the reaction CH2NH2* → CH2* + NH2* on Si-terminated CoSi2(111) was studied in RPBE//rev-vdW-DF2, where its energy barrier for the surface reaction from the adsorbed initial state equals 0.63 eV.
the gas-phase reaction LaCl2(NHtBu) → LaCl2 + NHtBu was studied in a collision-limit estimate on ωB97M(2)//PBE0-D3(BJ) (remark: not checked against measurements), where its upper bound on log10(k∞/s⁻¹) at 200 °C equals -24.8, its upper bound on log10(k∞/s⁻¹) at 300 °C equals -17.1 and its upper bound on log10(k∞/s⁻¹) at 400 °C equals -11.7.
An O atom (in CH3O3S; bonded to S; accepting an H bond from O) of reacted MeSO3H (split into CH3O3S (on Zr) and H (on O)) on hydroxylated m-ZrO2(-111) at a bridging OH coverage of 4.5 nm⁻² (coverage 0.75 per nm²) was studied in HSE06 ΔSCF on r2SCAN+rVV10 geometries (remark: not checked against measurements; other products may be lower), where its shift in oxygen 1s binding energy from that of oxygen bonded to sulfur in methanesulfonic acid vapor equals -1.39 eV.
An O atom (neighbours Zn at 2.00 Å (which has 5 O), In at 2.04 Å (5 O), In at 2.05 Å (5 O)) in amorphous InGaZnO4 of low density (5.24 g/cm³) (defect-free, quenched sample 2, 1 eV broadening, energy scale calibrated to ZnO's measured peak) was studied in r2SCAN with half a core hole (remark: such values missed their lab check; a learned potential made the glass), where its O K-edge XANES onset energy at σ = 0.25 Mb equals 530.95 eV, its O K-edge XAS intensity-weighted average energy (IWAE, 528–548 eV) equals 538.53 eV, its O K-edge XANES peak energy (peak 1 of 4) equals 533.2 eV, its position of the 2nd of 4 oxygen K-edge absorption peaks equals 536.6 eV, its O K-edge XANES peak position (peak 3 of 4) equals 542.2 eV and its O K-edge XANES peak energy (peak 4 of 4) equals 545.2 eV.
Si-site Ca in alpha-Si3N4 (P31c) (on the 6c site with 4 N neighbours at a mean 1.74 Å) was studied in r2SCAN with HSE06 band edges + a polaron self-interaction correction (remark: the host's gap may be too narrow), where its trap level E_t − E_v (−/2−) equals 3.13 eV and its trap depth E_c − E_t (−/2−) equals 3.01 eV.
Within rev-vdW-DF2//r2SCAN+rVV10, the etch step *Ir + *F → IrF(g) (the Ir is an adatom, and takes F from the terrace) on Ir(111) with a terrace F coverage of 1.0 nm⁻² (1.02 nm² cell) (remark: not checked against measurements; the open-shell product is less sure) is found to have an E_des of the product from its lowest-energy adsorbed state found of 6.25 eV.
the gas-phase reaction Si(CH3)3(N(CH3)2) + cyclo[NHSiH2NHSiH2] → Si(CH3)3(NHSiH2NHSiH2N(CH3)2) (second reactant: a molecular model of a silazane ring of two Si; surface modeled: silicon nitride) was studied in PBE0-D3(BJ)//ωB97X-D3(BJ) (remark: not checked against measurements; a structure keeps a stray imaginary mode), where its ΔH of reaction at 298 K equals -117.0 kJ/mol.
Within transition-state theory with Eckart tunneling on ωB97M-V//ωB97X-D3(BJ), the gas-phase protolysis CoCp(CO)2 + HCOOH → Co(HCOO)(CO)2 + CpH (remark: this method missed its lab check on rates; needs a change of spin, so may be far slower) is found to have a common logarithm of the limiting high-pressure second-order rate constant in cm³/(molecule·s) at 100 °C via the triplet pathway of -21.0, a common logarithm of the limiting high-pressure second-order rate constant in cm³/(molecule·s) at 200 °C via the triplet pathway of -19.4, a common logarithm of the limiting high-pressure second-order rate constant in cm³/(molecule·s) at 300 °C via the triplet pathway of -18.4 and a common logarithm of the limiting high-pressure second-order rate constant in cm³/(molecule·s) at 400 °C via the triplet pathway of -17.6.
Within r2SCAN+rVV10, a vacuum-separated HfO2 (100) slab containing 6 cation planes and constructed from the non-centrosymmetric orthorhombic structure (space group Pca2_1) (polar axis c, with 1 × (O replaced by 2 F) on each face per 25 Å² cell) (remark: not checked against measurements) is found to have a d_1,2 (cation layers numbered from the surface, mean of both surfaces) of 2.621 Å, a d_2,3 (cation layers numbered from the surface, mean of both surfaces) of 2.621 Å and a d_3,4 (cation layers numbered from the surface, mean of both surfaces) of 2.619 Å.
The etch step *AuBr + *Br → AuBr2(g) (the Au is an adatom, and takes Br from the terrace) on Au(111) with 0.9 Br per nm² on its terrace (1.16 nm² cell) was studied in r2SCAN+rVV10 (remark: the open-shell product is less sure), where its ΔE_ZPE for the reaction to the separated products equals -0.02 eV.
A C atom (bonded to 2 H, N and C; one of 4 alike) of intact adsorbed SiH2(NEt2)2 on clean (001) face of TiSi2 in the C54 structure (coverage 0.64 per nm²) was studied in r2SCAN ΔSCF on r2SCAN+rVV10 geometries (remark: not checked against measurements; the thin slab distorts; the surface is metastable, as it has a lower form; partly dissociated, with a bond stretched by over 18%), where its core-level C 1s binding-energy shift (relative to C bonded to 2 H, N and C in gaseous SiH2(NEt2)2, after adding the adsorbate-free surface's work function) equals -1.79 eV, its initial-state part of the C 1s shift (relative to C bonded to 2 H, N and C in gaseous SiH2(NEt2)2, after adding the adsorbate-free surface's work function) equals 0.25 eV and its final-state (screening) part of the C 1s shift (relative to C bonded to 2 H, N and C in gaseous SiH2(NEt2)2, after adding the adsorbate-free surface's work function) equals -2.04 eV.
Within CCSD(T)//PBE0-D3(BJ), the gas-phase reaction Sn(OEt)2 → SnH(OEt) + MeCHO (remark: not checked against measurements) is found to have an enthalpy change of the reaction at 298 K of 152.9 kJ/mol.
Within r2SCAN+rVV10, Ruddlesden-Popper Sr5Ti4O13 ((001) film at -1% biaxial strain, space group Ccce, the ideal Ruddlesden-Popper cell's axes a ≤ b) (remark: not checked against measurements) is found to have a unit-cell dimension a of 3.854 Å, a unit cell parameter b of 3.854 Å, a lattice constant c of 36.150 Å, a formula unit volume V_fu of 268.45 Å3 and an average M–X–M angle between connected octahedra of 174.9 degrees.
scission of RhI* to Rh* + I* on MnP-structured RhSi(011) with Si termination (axes b < a < c) was studied in harmonic transition-state theory on optB88-vdW//rev-vdW-DF2 (remark: the same calculation in rev-vdW-DF2 missed its lab check on barriers), where its log10 k_fwd (s⁻¹) at 200 °C equals 6.9, its log10 k_fwd (s⁻¹) at 300 °C equals 8.0, its log10 k_fwd (s⁻¹) at 400 °C equals 8.6 and its log10 of the reverse reaction rate per site in s⁻¹ at unit coverages and 300 °C equals 13.1.
Within r²SCAN, O interstitial in amorphous In-Ga-Zn-O (In:Ga:Zn = 10:1:1) (at a site where it rests at charge 0 as a peroxide ion, with O bonded to In at 2.29 Å, In at 2.37 Å, and O bonded to Zn at 2.07 Å, In at 2.18 Å, In at 2.30 Å) (remark: a learned potential made the glass; not checked against measurements, and a related check on crystals missed; one site in one model) is found to have a trap level E_t − E_v (0/2−) of 0.50 eV.
the gas-phase dissociative electron attachment e⁻ + WCp2H2 → WCpH2 + Cp⁻ was studied in PBE0-D3(BJ)//ωB97X-D3(BJ) (remark: not checked against measurements; a ground state's spin is unsure), where its thermodynamic threshold (T = 0 K) equals 3.70 eV.
Within PBEsol ΔSCF on r2SCAN+rVV10 geometries, a C atom (bonded to 3 H and Si; one of 2 alike) of intact adsorbed SiMe2(NMe2)2 on pristine TiN(100) (coverage 0.86 per nm²) (remark: not checked against measurements; the hole is probably overscreened in this small cell) is found to have a binding-energy shift ΔE_B of the C 1s level from that of C bound to 3 H and Si in gaseous (CH3)2Si[N(CH3)2]2 after addition of the adsorbate-free surface's work function φ of -0.96 eV.
Within r2SCAN+rVV10, wurtzite-structure AlN containing 4.17 at.% magnesium and 4.17 at.% zirconium relative to total cations (stress-free, one quasi-random Al44Mg2Zr2N48 cell) (remark: this method missed its lab check) is found to have an ε_xx^∞ (x ⊥ c) of 4.36 and a high-frequency dielectric constant parallel to the c axis of 4.58.
Within ωB97M-V//r2SCAN+rVV10, the reaction InCH3(g) + H* → InH(CH3)* (insertion in a surface bond) at a surface P atom on H-terminated GaP(001)-(2×2) (one H on each dimer, 1.18 nm² cell) (remark: not checked against measurements) is found to have a reactant adsorption energy (negative if bound) of -0.63 eV and an energy change on going from the separated reactants to the product of -1.16 eV.
the first transition state in the aqueous cleavage of the Si-O bond of Si-OH at a corner of the cube Si8O12, whose other corners bear H (a cluster model of SiO2) by HF (3 further explicit waters, etchant at 1 mol/L, associative path; at this point: Si-F forms and H transfer) was studied in ωB97M-V/SMD//B3LYP-D4, where its Si-O Wiberg bond order (bond to the leaving group) equals 0.64, its intrinsic atomic orbital (IAO) charge on the Si center equals 1.91 e, its q_IAO(leaving O) equals -0.84 e and its bond order (Wiberg) of the nascent Si–F bond equals 0.18.
Within HSE06//r2SCAN+rVV10, the reaction HF(g) → F(surface) + 1/2 H2(g) on F-covered GaN(10-10) at a coverage of 2.0 F atoms/nm², starting from the clean surface (0.99 nm² cell) (remark: not checked against measurements) is found to have a mean reaction energy between zero coverage and this coverage of 0.02 eV.
Within PBE0-D3(BJ), gaseous Sn(vinyl)Cl3 is found to have a Sn-C internuclear separation (center-ligand) of 2.103 Å, a Sn-Cl internuclear separation (center-ligand) of 2.309 Å, an IAO partial charge of the central Sn atom of 1.28 e and a Bader charge of the central Sn atom of 1.94 e.
Within HSE06, Sb on Mo's site in 2H-MoS2 (P63/mmc) (remark: this method missed its lab check on levels) is found to have a zero-phonon energy for electron capture at a centre of charge 0 of 1.23 eV, a relaxation energy for electron capture in charge state 0 of 0.05 eV, a luminescence band maximum for radiative capture of an electron by the defect with charge 0 of 1.17 eV and an emission bandwidth at 300 K for electron capture by a center of charge 0 of 0.12 eV.
the aqueous In–N cleavage intermediate of In(OH)F(H2O)-NHIn(OH)2(H2O) (cluster model for InN) with F⁻ as the attacking species (3 further explicit waters, etchant at 1 mol/L, a path on which the metal first binds the new group; at this point: with the bond whole and a new group other than water on the metal) was studied in B3LYP-D4/C-PCM, where its d(In–N) for the bond to the leaving group equals 2.223 Å.